| Formula | Case | Method | Remark | Result |
|---|---|---|---|---|
| S substituting for Al at the coincidence interface of Al-terminated θ-CuAl2(001) with TiN(001) | most energetically favourable site, 1 impurity atom per 0.72 nm², cell matching 1:4, misorientation 0°, strain on TiN 0.3%/0.3% | r2SCAN | an idealized interface, with no sites tried inside the TiN | shortest S-Al distance from the solute 2.30 Å; shortest S-Cu distance from the solute 2.60 Å; shortest S-Ti distance from the solute 2.76 Å; shortest S-N distance from the solute 2.94 Å; Bader charge of the S solute -1.47 e; Voronoi volume of the S solute 17.4 Å³ |
| substitutional S on Al sites at the Al₃Sc(111)/TiN(111) interface (N-terminated TiN) | most energetically favourable site, 1 impurity atom per 0.87 nm², cell matching 1:4, misorientation 0°, strain on TiN -3.4%/-3.4% | r2SCAN | an idealized interface, with no sites tried inside the TiN | shortest S-Al distance from the solute 2.37 Å; shortest S-Sc distance from the solute 2.45 Å; shortest S-N distance from the solute 2.77 Å; Bader charge of the S solute -1.66 e; Hirshfeld magnetic moment of the S solute 0.00 μB; Voronoi volume of the S solute 15.0 Å³ |
| S substituting for Ir at the Σ3 (111)[11̄0] symmetric tilt grain boundary in IrAl with the CsCl structure | lowest-energy site, one solute atom per 0.62 nm² | r2SCAN | - | shortest S-Al distance from the solute 2.26 Å; shortest S-Ir distance from the solute 2.29 Å; Bader charge of the S solute -1.35 e; Voronoi volume of the S solute 16.3 Å³ |